SbTi on top of HfO₂ by DFT (r2SCAN) (remark: a learned potential made the glass) → workfunction of the detached gate metal 3.87 eV, work per unit area to separate the interface without relaxation 1.21 J/m2
Im-3m Na(111) on P63/mmc V2GaC(0001) by r2SCAN+rVV10 → ideal work of separation (W_sep) 1.36 J/m2, shortest interatomic distance across the interface 2.98 Å, Φ(film) − Φ(substrate) -2.22 eV
trigonal AlGeTe₃ (P3̄1m, no. 162) by hybrid DFT (HSE06) → HSE06 Fermi surface complexity factor for electrons 1.2, effective mass m* of electrons along the axis of smallest mass from the HSE06 hybrid functional 0.43 m_0, HSE06 electron effective mass along the heaviest direction 0.45 m_0, smallest HSE06 direct gap between the first and second conduction bands near the band edge 0.09 eV, assured HSE06 conduction-band complexity factor 1, assured HSE06 electron DOS effective mass 0.42 m_0
ZnGeAs₂(100) on top of SrBi₂Ta₂O₉(100) by r2SCAN+rVV10 with HSE06 band edges → band offset VBM(film) − VBM(substrate) 3.47 eV, band offset CBM(film) − CBM(substrate) 0.755 eV